DFT results

formula; space group; functional; result
CuAs2Te; C2/m; r2SCAN; "elastic constant (C11) 165 GPa; elastic constant (C12) 39.0 GPa; elastic constant (C13) 38.0 GPa; elastic constant (C22) 122 GPa; elastic constant (C23) 51.6 GPa; elastic constant (C33) 79.9 GPa"
NiFe2Se4; Cm; r2SCAN; volume 18 Å³/atom
As2MgPd5; #12; r2SCAN; "absorption of a small sphere in water (400 to 700 nm) 20 μm²/μm³; absorption of a small sphere in water (700 to 1350 nm) 5.3 μm²/μm³"
Nb3Ta2Ti; #12; r2SCAN; "colour CIELAB (L*) 75; colour CIELAB (a*) 6; colour CIELAB (b*) -2; colour CIELAB (C*) 6"
PtCu2Au5; Pbam; r2SCAN; states at Fermi level with spin-orbit coupling 0.31 per eV per atom
Y2NiRh; P21/m; r2SCAN; volume 21 Å³/atom
Se3TeZr2; #12; r²SCAN+rVV10; formation energy -1.4 eV/atom
MnNi4In; F-43m; r2SCAN; "mean Bader charge (Mn) 0.77 e; mean Bader charge (Ni) -0.32 e; mean Bader charge (In) 0.51 e"
C7H17NO2Si; P21; r²SCAN+SOC; r2SCAN gap with the coupling 5.38 eV
Co4Nb4Si7; #139; r2SCAN; "elastic constant (C11) 427 GPa; elastic constant (C12) 147 GPa; elastic constant (C13) 117 GPa; elastic constant (C33) 432 GPa; elastic constant (C44) 127 GPa; elastic constant (C66) 143 GPa"
F9K3Mn2Pb; #164; HSE06; theoretical band gap 4.5 eV
Au2Ge4La3Rh2; #71; r2SCAN; "nearest neighbours (Rh–Ge) 2.47 Å; nearest neighbours (Ge–Ge) 2.52 Å; nearest neighbours (Au–Ge) 2.53 Å; nearest neighbours (La–Ge) 3.27 Å"
C26H28CoN4O12; P-1; r²SCAN+rVV10; formation energy -0.4 eV/atom
MnPt4Cu; P21/m; r2SCAN; theoretical band gap with spin-orbit coupling 0.00 eV
TaNiGa; F-43m; r2SCAN; "bulk over shear modulus 1.80; longitudinal sound speed 5.36 km/s; transverse sound speed 3.03 km/s; mean sound speed 3.37 km/s; Debye temperature 403 K; minimum lattice thermal conductivity 1.0 W/(m K)"
K2PaBr6; P21/c; r²SCAN+rVV10; "sizes of spin moments (with spin-orbit coupling, Pa) 0.89 μB; net spin moment (with spin-orbit coupling) 0.94 μB per formula unit"
Cu3Mn2Pd4; #12; r2SCAN; "electrons per atom (filled shells, Mn 3d) 5.5; band centre from the Fermi level (filled shells, Mn 3d) -3.16 eV; electrons per atom (filled shells, Pd 4d) 9.4; band centre from the Fermi level (filled shells, Pd 4d) -3.07 eV; electrons per atom (filled shells, Cu 3d) 9.8; band centre from the Fermi level (filled shells, Cu 3d) -2.56 eV"
Ca2Ir3Sn; R-3m; r2SCAN; "reflectance (450 nm) 55 %; reflectance (550 nm) 66 %; reflectance (633 nm) 71 %; reflectance (650 nm) 71 %"
CaCl6TiTl; #15; r²SCAN+U+rVV10; volume 29 Å³/atom
Ag2Cs3P2Rb; #6; r²SCAN+rVV10; "energy above hull 5 meV/atom; cohesive energy 2.50 eV/atom; density 4.79 g/cm³"
KInPu2Cl8; P2/m; r²SCAN+rVV10; "sizes of spin moments (with spin-orbit coupling, Pu) 4.62 μB; net spin moment (with spin-orbit coupling) 9.70 μB per formula unit"
Na3PaTe6V2; #12; r²SCAN+rVV10 shifted to the HSE06 gap; "refractive index at long wavelengths 2.73; electronic permittivity 7.47; refractive index at 589 nm 3.40; birefringence at long wavelengths 0.331; birefringence at 589 nm 0.828; onset of direct absorption at 1 per μm 1.99 eV"
C12H8CoN10; C2/m; r²SCAN+rVV10 shifted to the HSE06 gap; "refractive index at 589 nm (nearly perpendicular to the ab plane) 1.75; refractive index at 589 nm (along b) 1.82; refractive index at 589 nm (at 5° from a) 1.88"
Ba2Cu5Si4; C2/m; r2SCAN; "interband ε2 (3 eV) 10; interband ε2 (5 eV) 7.4"